Relaxed structures from a DFT study of these cases:
- N on O's site with added H near the interface of amorphous Al2O3 on bixbyite In2O3(001)
- N on O's site near the interface of amorphous Al2O3 on bixbyite In2O3(001)

They can include metastable forms and reference structures, such as a clean host or a free molecule. Learned potentials proposed many of the starting structures, and made any amorphous part.

A periodic cell (Al44HIn48NO137, charge +5, net moment 1 μB), relaxed in r2SCAN:
231
Lattice="10.1571 0 0 0 10.1571 0 0 0 26.5713" pbc="T T T"
O 6.737 4.122 0.044
O 2.156 4.56 0.167
O 3.925 9.342 0.303
In 2.662 7.717 0.936
In 0.205 4.961 0.958
In 0.241 9.79 1.032
In 7.986 2.715 1.14
In 2.772 2.764 1.143
In 5.317 5.392 1.133
In 7.64 7.716 1.139
In 5.289 0.496 1.26
O 9.358 1.227 2.06
O 1.236 6.402 2.104
O 6.356 9.077 2.113
O 4.275 3.977 2.178
O 4.019 6.745 2.287
O 9.108 8.64 2.44
O 1.744 9.132 2.392
O 3.692 1.303 2.523
O 8.854 4.154 2.455
O 6.779 6.287 2.464
O 6.553 1.719 2.571
O 1.449 3.597 2.593
In 7.875 0.112 3.278
In 2.704 5.209 3.254
In 10.046 2.686 3.631
In 0.516 7.746 3.598
In 5.536 7.715 3.596
In 4.96 2.649 3.705
In 2.684 0.143 3.943
In 7.829 5.219 3.976
O 4.049 8.716 4.699
O 8.79 1.266 4.826
O 1.385 1.712 4.846
O 6.474 3.673 4.771
O 1.768 6.342 4.844
O 9.139 6.813 4.756
O 6.839 9.185 4.811
O 3.694 4.132 4.869
O 9.241 4.033 5.225
O 6.362 6.437 5.193
O 1.285 9.114 5.185
O 4.123 1.331 5.258
In 7.8 2.696 6.13
In 5.262 4.896 6.146
In 0.178 5.611 6.136
In 2.713 7.776 6.12
In 7.796 7.777 6.13
In 5.286 9.957 6.101
In 0.181 0.498 6.163
In 2.734 2.706 6.173
O 6.355 1.364 7.136
O 1.309 4.094 7.123
O 4.142 6.433 7.134
O 9.229 9.134 7.153
O 6.824 4.13 7.514
O 8.781 6.372 7.522
O 3.71 9.179 7.473
O 9.123 1.752 7.583
O 6.468 8.75 7.573
O 1.713 1.327 7.691
O 4.033 3.66 7.658
O 1.395 6.892 7.655
In 7.782 0.179 8.292
In 2.719 5.284 8.31
In 0.432 2.841 8.599
In 4.952 7.749 8.632
In 5.612 2.727 8.673
In 9.97 7.806 8.692
In 2.804 0.13 8.972
In 7.779 5.265 9.018
O 6.452 6.824 9.825
O 6.855 1.327 9.872
O 3.99 1.725 9.943
O 9.114 3.704 9.88
O 1.676 4.25 9.886
O 3.692 6.337 9.923
O 8.696 9.213 9.883
O 1.372 8.928 10.009
O 4.16 9.115 10.234
O 6.335 4.077 10.277
O 9.22 6.488 10.296
O 0.983 1.651 10.538
In 5.37 0.464 11.112
H 0.382 2.148 11.123
In 2.759 2.971 11.127
In 2.754 7.756 11.163
In 10.122 9.993 11.217
In 7.727 2.783 11.275
In 0.125 4.975 11.273
In 5.283 5.636 11.259
In 7.753 7.768 11.263
O 4.162 4.053 12.248
O 6.356 9.143 12.207
O 1.254 6.6 12.31
O 9.139 1.405 12.358
O 3.24 0.926 12.476
O 6.276 1.813 12.582
O 8.748 4.158 12.644
O 6.781 6.39 12.63
O 9.206 8.735 12.627
N 2.405 10.154 12.598
O 1.381 3.741 12.666
O 4.007 6.919 12.676
In 7.696 0.133 13.432
In 2.673 5.4 13.477
In 10.014 2.827 13.932
In 5.033 2.958 13.884
In 0.252 7.549 13.973
In 5.49 7.751 13.964
In 7.812 5.313 14.182
O 3.699 4.27 14.856
O 6.899 9.036 14.898
In 2.34 10.103 14.882
O 8.731 6.984 14.979
O 4.121 9.095 15.039
O 6.706 3.63 15.101
O 1.869 6.658 15.116
O 0.532 9.274 15.065
O 8.56 1.21 15.174
O 5.647 1.377 15.188
O 1.013 1.625 15.218
O 9.344 4.225 15.342
O 5.968 6.104 15.269
Al 7.151 2.041 15.812
Al 7.897 8.153 16.008
Al 4.766 0.2 16.121
Al 9.877 0.334 16.152
O 3.236 1.103 16.448
Al 6.079 4.768 16.372
O 1.571 3.952 16.496
Al 3.189 4.667 16.487
Al 10.104 4.721 16.843
Al 1.802 2.146 16.872
Al 1.721 7.029 16.857
O 9.023 9.111 16.995
O 4.707 3.938 17.18
O 0.111 6.435 17.315
O 7.536 4.838 17.429
O 6.984 7.555 17.356
O 7.272 2.084 17.544
O 5.684 9.944 17.508
O 0.502 1.116 17.609
O 3.061 6.072 17.568
O 1.451 8.509 17.813
O 9.766 3.889 18.442
Al 7.481 6.28 18.442
Al 9.816 8.136 18.352
O 2.415 2.843 18.531
Al 5.864 8.385 18.512
Al 8.008 3.378 18.551
Al 6.515 0.838 18.723
Al 4.168 3.162 18.694
O 4.15 8.159 18.855
Al 2.55 8.742 19.201
O 5.944 6.482 19.255
Al 0.7 0.715 19.359
O 4.974 1.737 19.373
Al 3.791 6.389 19.352
O 8.767 6.97 19.451
Al 1.09 3.58 19.554
O 6.822 9.415 19.591
O 9.756 9.483 19.641
O 2.404 0.248 19.72
O 6.843 3.929 19.722
O 4.194 4.567 19.727
O 7.718 1.506 19.954
O 2.134 7.228 20.015
O 0.29 2.172 20.289
Al 5.885 5.288 20.647
O 1.827 4.722 20.668
Al 8.227 9.858 20.674
Al 3.94 0.964 20.788
Al 6.515 2.57 20.948
O 4.36 6.374 21.182
Al 8.488 6.813 21.272
Al 1.517 6.333 21.423
O 3.091 2.4 21.513
Al 3.617 4.188 21.523
O 5.586 1.191 21.713
Al 9.349 2.3 21.738
O 7.208 5.744 21.75
O 3.722 9.487 21.744
O 5.43 3.922 21.807
O 7.886 8.411 21.799
O 9.132 0.552 22.042
O 9.978 6.141 21.956
O 7.811 3.024 22.069
Al 3.989 7.743 22.205
O 0.244 3.393 22.665
O 2.336 7.308 22.701
O 1.466 0.913 22.955
Al 1.932 2.775 22.964
Al 6.865 4.21 23.11
O 2.858 4.425 23.103
Al 2.915 10.118 23.186
Al 10.138 0.026 23.409
Al 9.912 4.978 23.405
Al 6.993 8.332 23.356
Al 5.721 1.149 23.462
O 5.249 7.825 23.476
O 0.083 8.514 23.929
O 6.914 10.029 24.001
O 4.101 0.874 24.104
O 6.205 2.694 24.119
O 8.348 4.695 24.132
O 5.94 5.334 24.252
O 7.895 7.313 24.446
O 0.894 5.805 24.498
Al 1.735 7.583 24.467
O 2.549 9.213 24.598
O 1.791 2.967 24.73
O 9.503 1.027 24.788
Al 4.942 6.669 24.865
Al 2.512 4.768 24.956
O 3.212 6.655 25.231
Al 7.92 0.394 25.387
Al 7.455 5.681 25.372
Al 9.415 7.751 25.381
Al 0.523 2.151 25.597
O 4.335 4.38 25.613
Al 3.252 0.357 25.73
Al 5.569 2.997 25.726
O 6.052 6.807 26.297
O 0.902 7.992 26.274
O 8.595 9.164 26.303
O 6.891 1.365 26.409
O 1.63 1.038 26.541
O 4.292 1.867 26.453
O 9.698 3.21 26.543
O 8.825 6.317 26.53

A periodic cell (Al44HIn48NO137, charge +6), relaxed in r2SCAN:
231
Lattice="10.1571 0 0 0 10.1571 0 0 0 26.5713" pbc="T T T"
O 8.83 6.343 0.02
O 6.612 4.104 0.067
O 2.026 4.557 0.326
O 3.906 9.464 0.327
In 2.698 7.775 0.92
In 0.113 4.997 1.032
In 0.234 9.836 1.032
In 7.926 2.713 1.079
In 7.612 7.765 1.128
In 5.318 0.577 1.209
In 2.734 2.785 1.223
In 5.334 5.42 1.22
O 9.333 1.246 2.056
O 1.214 6.44 2.134
O 6.326 9.116 2.112
O 4.237 4.031 2.255
O 4.01 6.792 2.319
O 8.797 4.143 2.449
O 1.732 9.161 2.383
O 3.698 1.326 2.53
O 6.789 6.338 2.496
O 9.082 8.67 2.456
O 6.541 1.758 2.59
O 1.447 3.602 2.728
In 7.84 0.129 3.262
In 2.673 5.256 3.258
In 9.98 2.67 3.602
In 0.487 7.769 3.589
In 5.522 7.777 3.587
In 4.952 2.649 3.715
In 2.678 0.129 3.915
In 7.832 5.24 3.966
O 4.019 8.715 4.733
O 8.743 1.258 4.832
O 1.317 1.646 4.771
O 6.465 3.701 4.765
O 9.128 6.812 4.772
O 6.803 9.222 4.832
O 1.748 6.325 4.873
O 3.688 4.149 4.958
O 9.203 4.021 5.237
O 6.353 6.491 5.18
O 1.258 9.089 5.178
O 4.086 1.345 5.266
In 2.601 2.702 6.035
In 0.142 0.461 6.13
In 7.766 2.679 6.115
In 5.285 4.968 6.068
In 0.148 5.588 6.133
In 2.671 7.765 6.126
In 7.78 7.796 6.116
In 5.221 9.952 6.124
O 6.333 1.347 7.143
O 1.272 4.058 7.145
O 4.097 6.325 7.181
O 9.216 9.096 7.165
O 6.679 4.127 7.509
O 8.73 6.341 7.532
O 3.635 9.134 7.513
O 1.734 1.313 7.575
O 9.084 1.705 7.573
O 1.336 6.87 7.646
O 6.417 8.724 7.575
O 3.832 3.446 7.91
In 7.76 0.122 8.267
In 2.599 5.304 8.342
H 3.324 2.782 8.406
In 0.419 2.715 8.623
In 4.902 7.718 8.633
In 5.685 2.655 8.713
In 9.918 7.748 8.719
In 2.65 0.081 9.021
In 7.739 5.228 9.003
O 9.061 3.634 9.814
O 6.411 6.782 9.83
O 6.875 1.242 9.886
O 4.029 1.667 9.913
O 1.634 4.179 9.903
O 3.645 6.267 9.941
O 8.642 9.158 9.891
O 1.287 8.746 10.036
O 4.109 9.051 10.221
O 1.225 1.358 10.313
O 6.345 4.019 10.286
O 9.173 6.422 10.344
In 5.348 0.37 11.071
In 2.629 2.767 11.079
In 10.09 10.076 11.11
In 0.063 4.835 11.232
In 5.261 5.567 11.225
In 2.73 7.706 11.174
In 7.726 2.699 11.261
In 7.721 7.721 11.266
O 4.096 3.917 12.128
O 6.331 9.064 12.213
O 9.072 1.334 12.355
O 1.223 6.425 12.358
N 3.218 0.414 12.546
O 6.237 1.73 12.572
O 8.746 4.057 12.596
O 9.238 8.806 12.616
O 1.357 3.553 12.666
O 6.729 6.3 12.655
O 3.986 6.825 12.674
O 2.443 9.572 12.73
In 2.705 5.183 13.216
In 7.614 0.114 13.45
O 3.218 1.217 13.512
In 4.921 2.858 13.816
In 0.15 7.528 13.794
In 10.004 2.616 13.862
In 5.484 7.705 13.956
In 7.837 5.183 14.116
O 3.744 4.422 14.773
O 8.756 6.849 14.839
O 6.938 8.967 14.9
O 6.535 3.746 15.019
O 0.79 1.004 15.1
O 4.23 9.043 15.052
In 2.296 9.719 15.088
O 8.417 1.289 15.162
O 5.567 1.422 15.239
O 1.587 7.783 15.225
O 9.292 3.979 15.27
O 6.208 6.413 15.54
Al 7.045 2.187 15.774
Al 7.83 7.893 15.954
Al 4.803 0.143 16.147
Al 9.639 0.495 16.241
O 1.562 3.674 16.295
Al 3.112 4.589 16.399
Al 6.049 4.88 16.376
O 3.172 0.896 16.526
O 9.226 9.002 16.591
Al 10.062 4.529 16.747
Al 1.52 7.089 16.897
Al 1.849 1.99 16.977
O 4.661 3.968 17.129
O 0.03 6.232 17.096
O 2.907 6.094 17.204
O 7.538 4.83 17.332
O 7.183 2.148 17.489
O 5.786 9.912 17.519
O 0.419 1.124 17.639
O 7.521 7.666 17.7
O 1.213 8.367 18.078
O 9.748 3.769 18.349
Al 9.483 8.125 18.324
O 2.404 2.834 18.501
Al 7.974 3.348 18.608
Al 5.961 8.411 18.606
Al 6.458 0.945 18.726
Al 4.127 3.247 18.67
Al 7.555 6.047 18.665
O 4.142 8.213 18.807
O 5.953 6.632 19.259
Al 2.488 8.64 19.307
Al 0.603 0.642 19.393
O 4.905 1.802 19.362
Al 1.016 3.539 19.488
Al 3.979 6.52 19.537
O 9.498 9.534 19.549
O 8.885 6.855 19.607
O 7.169 4.478 19.701
O 4.205 4.676 19.675
O 6.752 9.595 19.732
O 2.298 0.176 19.762
O 7.59 1.911 19.813
O 2.356 7.133 20.214
O 0.248 2.137 20.279
O 1.794 4.655 20.514
Al 3.951 0.957 20.81
Al 6.027 5.444 20.808
Al 8.191 9.697 20.807
Al 6.489 2.601 21.067
O 4.585 6.494 21.285
Al 3.625 4.141 21.387
Al 8.663 6.743 21.41
O 3.121 2.399 21.535
O 5.604 1.208 21.744
Al 9.353 2.307 21.743
O 5.45 3.951 21.694
Al 1.728 6.103 21.65
O 3.74 9.533 21.791
O 7.345 5.739 21.933
O 7.893 8.314 21.879
O 9.098 0.545 22.015
O 7.818 3.021 22.119
O 10.136 6.1 22.1
Al 4.033 7.797 22.327
O 0.216 3.407 22.657
O 2.677 4.667 22.794
O 2.412 7.352 22.827
O 1.443 0.991 22.941
Al 1.905 2.871 22.915
Al 2.899 0.044 23.207
Al 7.019 4.24 23.213
Al 10.144 0.061 23.425
Al 5.735 1.164 23.52
Al 9.998 4.971 23.524
Al 6.958 8.264 23.456
O 5.23 7.792 23.628
O 0.102 8.555 23.941
O 6.927 10.02 24
O 4.092 0.959 24.112
O 6.173 2.748 24.134
O 6.122 5.389 24.213
O 8.465 4.652 24.266
O 7.973 7.32 24.495
Al 1.764 7.699 24.532
O 0.913 5.874 24.628
O 2.504 9.351 24.637
O 1.78 3.145 24.681
O 9.509 1.076 24.776
Al 4.874 6.415 24.95
Al 2.42 4.899 25.21
Al 7.952 0.371 25.39
Al 7.49 5.738 25.386
O 3.158 6.813 25.431
Al 9.465 7.765 25.42
O 4.206 4.628 25.498
Al 0.524 2.247 25.579
Al 5.345 3.268 25.61
Al 3.246 0.469 25.751
O 6.058 6.771 26.329
O 0.901 8.084 26.315
O 8.63 9.164 26.31
O 4.27 2.014 26.437
O 1.628 1.156 26.535
O 6.949 1.237 26.477
O 9.662 3.24 26.553

A periodic cell (Al44HIn48NO137, charge +6, net moment 2 μB), relaxed in r2SCAN:
231
Lattice="10.1571 0 0 0 10.1571 0 0 0 26.5713" pbc="T T T"
O 6.725 4.144 0.052
O 2.166 4.559 0.196
O 3.924 9.353 0.298
In 2.663 7.723 0.935
In 0.204 4.979 0.953
In 0.233 9.795 1.044
In 7.978 2.731 1.133
In 7.634 7.727 1.149
In 2.769 2.765 1.176
In 5.306 5.398 1.153
In 5.285 0.507 1.256
O 9.334 1.233 2.045
O 1.233 6.408 2.104
O 6.348 9.091 2.116
O 4.27 3.987 2.229
O 4.013 6.754 2.3
O 8.856 4.164 2.446
O 1.74 9.123 2.388
O 3.696 1.296 2.534
O 6.774 6.297 2.472
O 9.1 8.644 2.454
O 6.55 1.73 2.565
O 1.452 3.606 2.622
In 7.857 0.113 3.283
In 2.7 5.218 3.264
In 10.019 2.678 3.607
In 0.507 7.734 3.603
In 5.532 7.74 3.595
In 4.967 2.628 3.723
In 2.684 0.109 3.935
In 7.845 5.228 3.965
O 4.034 8.692 4.728
O 8.771 1.258 4.822
O 1.346 1.659 4.758
O 6.482 3.682 4.765
O 9.139 6.801 4.776
O 6.815 9.199 4.829
O 3.705 4.126 4.947
O 1.76 6.31 4.853
O 9.226 4.014 5.23
O 6.372 6.469 5.176
O 1.273 9.08 5.179
O 4.107 1.326 5.267
In 0.161 0.461 6.142
In 2.629 2.687 6.074
In 7.789 2.673 6.131
In 5.299 4.953 6.089
In 2.69 7.745 6.138
In 7.795 7.785 6.14
In 5.243 9.937 6.143
In 0.161 5.578 6.157
O 6.359 1.337 7.152
O 1.29 4.056 7.165
O 4.112 6.317 7.192
O 9.226 9.097 7.171
O 1.738 1.292 7.541
O 6.709 4.125 7.515
O 8.745 6.34 7.544
O 3.653 9.126 7.509
O 9.099 1.707 7.579
O 1.345 6.855 7.635
O 6.435 8.717 7.589
O 3.858 3.462 7.894
In 7.782 0.12 8.313
In 2.615 5.308 8.39
H 3.4 2.826 8.474
In 0.438 2.71 8.645
In 5.714 2.652 8.728
In 4.911 7.725 8.666
In 9.945 7.758 8.737
In 2.666 0.094 9.012
In 7.756 5.234 9.031
O 9.079 3.646 9.835
O 6.875 1.244 9.92
O 4.038 1.7 9.867
O 1.677 4.156 9.938
O 6.427 6.787 9.852
O 8.696 9.175 9.921
O 3.652 6.316 9.97
O 1.323 8.739 10.005
O 1.207 1.368 10.249
O 4.127 9.092 10.228
O 6.358 4.029 10.302
O 9.191 6.427 10.358
In 5.31 0.42 11.134
In 2.628 2.695 11.149
In 0.095 4.844 11.248
In 5.265 5.571 11.248
In 2.76 7.789 11.238
In 0.03 10.063 11.171
In 7.747 2.706 11.283
In 7.742 7.743 11.277
O 4.108 3.916 12.176
O 6.346 9.086 12.207
O 9.119 1.351 12.368
O 1.252 6.445 12.369
N 3.123 0.661 12.454
O 6.262 1.761 12.617
O 8.758 4.077 12.629
O 9.259 8.807 12.643
O 2.257 9.752 12.631
O 1.357 3.585 12.694
O 6.741 6.315 12.681
O 4.007 6.845 12.695
In 2.727 5.196 13.235
In 7.642 0.14 13.426
O 3.269 1.283 13.615
In 0.195 7.535 13.813
In 10.01 2.653 13.887
In 4.893 2.844 13.88
In 5.506 7.723 13.965
In 7.839 5.196 14.147
O 3.755 4.526 14.85
O 8.789 6.864 14.854
O 6.959 8.999 14.874
In 2.342 9.8 14.916
O 6.551 3.748 15.091
O 4.241 9.017 15.076
O 0.849 1.128 15.188
O 8.437 1.312 15.161
O 1.653 7.816 15.233
O 5.57 1.437 15.314
O 9.29 3.988 15.34
O 6.248 6.413 15.587
Al 7.061 2.173 15.817
Al 7.885 7.969 15.911
Al 4.771 0.138 16.159
Al 9.667 0.566 16.253
O 1.585 3.729 16.346
Al 6.07 4.885 16.427
O 3.16 0.885 16.548
Al 3.131 4.629 16.483
O 9.265 9.066 16.56
Al 10.103 4.541 16.791
Al 1.545 7.149 16.904
Al 1.843 1.998 16.959
O 0.081 6.248 17.091
O 4.676 3.995 17.184
O 7.558 4.818 17.448
O 7.248 2.079 17.545
O 2.893 6.088 17.455
O 5.751 9.86 17.514
O 7.56 7.77 17.647
O 0.388 1.211 17.68
O 1.21 8.475 18.014
Al 9.504 8.263 18.308
O 9.76 3.842 18.447
O 2.405 2.878 18.53
Al 7.645 6.223 18.515
Al 7.988 3.329 18.602
Al 5.891 8.351 18.594
Al 6.438 0.851 18.738
Al 4.156 3.215 18.703
O 4.093 8.146 18.794
O 6.025 6.531 19.145
Al 2.478 8.736 19.242
O 4.9 1.743 19.341
Al 0.583 0.72 19.416
Al 3.689 6.42 19.364
O 9.485 9.603 19.55
Al 1.064 3.58 19.577
O 8.912 6.897 19.561
O 2.288 0.243 19.746
O 6.808 3.987 19.717
O 4.158 4.638 19.717
O 6.655 9.482 19.732
O 7.651 1.584 19.932
O 2.149 7.213 20.082
O 0.257 2.195 20.343
Al 5.873 5.371 20.63
O 1.812 4.72 20.687
Al 8.102 9.915 20.742
Al 3.921 0.983 20.796
Al 6.495 2.641 20.967
O 4.439 6.495 21.116
Al 8.522 6.827 21.343
O 3.07 2.412 21.514
Al 3.597 4.176 21.532
Al 1.509 6.317 21.483
O 5.568 1.25 21.711
O 3.7 9.52 21.738
Al 9.336 2.337 21.8
O 5.403 3.983 21.791
O 7.201 5.776 21.75
O 7.877 8.428 21.828
O 9.989 6.144 22.049
O 9.093 0.583 22.057
O 7.797 3.076 22.075
Al 3.994 7.779 22.205
O 0.233 3.408 22.725
O 2.361 7.303 22.732
O 1.442 0.928 22.952
Al 1.921 2.787 22.989
Al 6.845 4.263 23.121
O 2.846 4.446 23.107
Al 2.893 10.139 23.193
Al 10.118 0.038 23.42
Al 6.974 8.356 23.38
Al 5.701 1.185 23.465
Al 9.909 4.985 23.478
O 5.231 7.865 23.497
O 0.074 8.524 23.93
O 6.899 10.064 23.999
O 4.081 0.901 24.1
O 6.177 2.736 24.11
O 8.324 4.72 24.157
O 5.918 5.375 24.261
O 0.906 5.806 24.549
O 7.88 7.338 24.461
Al 1.733 7.599 24.496
O 2.535 9.236 24.604
O 9.494 1.046 24.793
O 1.806 2.971 24.752
Al 4.931 6.711 24.889
Al 2.517 4.776 24.988
O 3.206 6.683 25.281
Al 7.909 0.418 25.392
Al 7.432 5.705 25.395
Al 9.401 7.777 25.393
Al 0.525 2.16 25.612
O 4.327 4.394 25.628
Al 3.242 0.377 25.74
Al 5.564 3.009 25.734
O 6.044 6.825 26.319
O 0.888 8.013 26.279
O 8.579 9.189 26.31
O 6.871 1.401 26.394
O 4.28 1.884 26.461
O 9.694 3.233 26.538
O 8.818 6.337 26.537
O 1.622 1.048 26.558

A periodic cell (Al44HIn48NO137, charge +6), relaxed in HSE06:
231
Lattice="10.1571 0 0 0 10.1571 0 0 0 26.5713" pbc="T T T"
O 9.645 3.237 0.006
O 8.841 6.368 0.031
O 6.555 4.056 0.137
O 1.996 4.537 0.339
O 3.897 9.488 0.35
In 2.71 7.789 0.933
In 0.1 4.994 1.046
In 7.915 2.704 1.092
In 7.623 7.776 1.143
In 0.239 9.851 1.051
In 5.319 0.583 1.216
In 2.737 2.792 1.242
In 5.359 5.421 1.257
O 9.331 1.247 2.076
O 1.21 6.434 2.146
O 6.329 9.115 2.118
O 4.229 4.047 2.277
O 4.016 6.794 2.326
O 1.73 9.163 2.393
O 3.698 1.333 2.542
O 8.798 4.137 2.462
O 6.804 6.351 2.514
O 9.085 8.68 2.471
O 6.534 1.744 2.607
O 1.456 3.596 2.755
In 7.838 0.13 3.269
In 2.667 5.257 3.263
In 9.985 2.667 3.607
In 0.487 7.766 3.589
In 5.527 7.783 3.591
In 4.95 2.652 3.718
In 2.682 0.128 3.917
In 7.839 5.237 3.973
O 4.022 8.716 4.735
O 8.749 1.256 4.835
O 1.321 1.636 4.781
O 6.469 3.701 4.763
O 9.134 6.805 4.776
O 6.805 9.217 4.835
O 1.751 6.323 4.878
O 3.695 4.139 4.977
O 9.203 4.019 5.24
O 6.357 6.49 5.182
O 1.262 9.084 5.176
O 4.091 1.341 5.267
In 2.607 2.69 6.034
In 0.144 0.453 6.123
In 7.769 2.675 6.106
In 5.293 4.967 6.061
In 0.153 5.581 6.129
In 2.67 7.763 6.12
In 7.784 7.791 6.111
In 5.223 9.95 6.119
O 6.34 1.344 7.138
O 1.278 4.048 7.138
O 4.096 6.314 7.174
O 9.218 9.09 7.159
O 6.678 4.12 7.502
O 8.738 6.335 7.527
O 3.634 9.124 7.505
O 1.736 1.306 7.583
O 9.091 1.698 7.562
O 1.339 6.86 7.645
O 6.417 8.727 7.565
O 3.834 3.425 7.927
In 7.766 0.119 8.248
In 2.601 5.291 8.327
H 3.327 2.754 8.406
In 0.419 2.708 8.61
In 4.906 7.706 8.607
In 5.693 2.65 8.705
In 9.921 7.737 8.709
In 2.65 0.064 9.016
In 7.747 5.216 8.988
O 9.063 3.62 9.81
O 6.412 6.766 9.793
O 6.88 1.239 9.867
O 4.02 1.637 9.918
O 1.62 4.174 9.885
O 3.654 6.242 9.923
O 8.646 9.154 9.869
O 1.292 8.736 10.045
O 4.116 9.024 10.198
O 1.223 1.341 10.312
O 6.36 4.006 10.269
O 9.176 6.412 10.33
In 5.368 0.343 11.03
In 2.618 2.77 11.046
In 2.74 7.669 11.14
In 10.072 10.077 11.093
In 0.045 4.817 11.226
In 5.276 5.554 11.198
In 7.71 7.714 11.229
In 7.729 2.694 11.259
O 4.108 3.894 12.076
O 6.334 9.058 12.196
O 9.07 1.329 12.373
O 1.229 6.391 12.357
N 3.274 0.328 12.541
O 6.245 1.698 12.54
O 1.335 3.537 12.633
O 8.72 4.066 12.602
O 6.746 6.31 12.594
O 9.226 8.8 12.581
O 3.98 6.795 12.653
O 2.497 9.529 12.712
In 2.727 5.137 13.169
In 7.608 0.094 13.439
O 3.212 1.188 13.423
In 0.1 7.48 13.727
In 4.951 2.812 13.774
In 9.982 2.643 13.871
In 5.47 7.686 13.951
In 7.775 5.201 14.129
O 3.667 4.22 14.694
O 8.736 6.865 14.861
O 6.946 8.933 14.888
O 6.551 3.652 15.003
O 4.2 9.037 15.048
In 2.281 9.768 15.077
O 0.772 1.039 15.152
O 8.409 1.23 15.197
O 5.559 1.36 15.204
O 1.42 7.933 15.196
O 9.3 4.034 15.252
O 6.072 6.206 15.324
Al 7.021 2.114 15.782
Al 7.889 7.96 15.984
Al 4.773 0.133 16.153
Al 9.634 0.491 16.3
O 1.524 3.659 16.313
Al 3.086 4.537 16.305
Al 6.007 4.8 16.33
O 3.154 0.907 16.514
Al 10.058 4.558 16.747
O 2.889 6.125 16.846
Al 1.511 7.117 16.793
O 9.179 9.012 16.765
Al 1.824 1.989 16.982
O 4.606 3.945 17.104
O 0.028 6.271 17.125
O 7.463 4.83 17.325
O 7.172 2.157 17.493
O 7.226 7.572 17.558
O 5.734 9.963 17.55
O 0.429 1.104 17.683
O 1.307 8.346 18.06
O 9.724 3.79 18.337
Al 9.664 8.119 18.399
O 2.379 2.827 18.511
Al 7.943 3.395 18.602
Al 7.484 6.087 18.632
Al 5.968 8.438 18.59
Al 6.45 0.984 18.74
Al 4.094 3.269 18.674
O 4.172 8.18 18.799
Al 2.545 8.641 19.311
Al 0.663 0.667 19.436
O 4.895 1.838 19.387
O 5.991 6.706 19.44
Al 0.995 3.562 19.479
O 8.842 6.93 19.548
O 4.189 4.72 19.648
O 9.625 9.505 19.625
O 7.214 4.561 19.705
Al 4.065 6.562 19.665
O 6.842 9.621 19.682
O 2.356 0.178 19.771
O 7.565 1.98 19.816
O 0.249 2.156 20.285
O 2.415 7.164 20.256
O 1.771 4.696 20.477
Al 3.946 0.979 20.828
Al 8.246 9.678 20.804
Al 6.088 5.461 20.872
Al 6.476 2.595 21.099
Al 3.638 4.172 21.372
O 4.581 6.441 21.398
Al 8.669 6.752 21.388
O 3.12 2.428 21.536
Al 9.345 2.32 21.743
O 5.452 3.956 21.67
Al 1.749 6.107 21.665
O 5.595 1.205 21.764
O 3.748 9.539 21.822
O 7.899 8.314 21.877
O 9.107 0.556 22.016
O 7.399 5.736 21.986
O 7.808 3.014 22.149
O 10.149 6.131 22.081
Al 4.032 7.802 22.385
O 0.205 3.434 22.637
O 2.652 4.685 22.754
O 1.45 1.012 22.944
Al 1.894 2.905 22.902
O 2.412 7.363 22.857
Al 2.904 0.067 23.226
Al 7.062 4.233 23.271
Al 10.154 0.085 23.437
Al 5.738 1.169 23.542
Al 10.017 5 23.515
Al 6.968 8.277 23.464
O 5.249 7.791 23.66
O 0.116 8.584 23.961
O 6.935 10.03 24.01
O 4.096 0.976 24.132
O 6.179 2.751 24.159
O 6.16 5.385 24.248
O 8.506 4.673 24.298
O 7.995 7.362 24.51
O 0.927 5.899 24.628
Al 1.778 7.716 24.556
O 1.75 3.178 24.667
O 2.514 9.37 24.651
O 9.509 1.095 24.781
Al 4.883 6.382 24.973
Al 2.404 4.912 25.242
Al 7.962 0.376 25.401
Al 7.519 5.799 25.372
Al 9.487 7.798 25.437
O 4.181 4.633 25.462
O 3.169 6.828 25.468
Al 0.518 2.273 25.59
Al 5.323 3.287 25.618
Al 3.242 0.489 25.77
O 6.075 6.755 26.35
O 0.916 8.104 26.332
O 8.649 9.182 26.333
O 1.621 1.179 26.543
O 6.957 1.215 26.501
O 4.259 2.024 26.452
